Simulation summary

crystal; symmetry; system; method; computed E_gap [eV]
CrTaN2; P4/mmm; ferromagnetic (110) sheets with alternating magnetization; TPSS; 0.0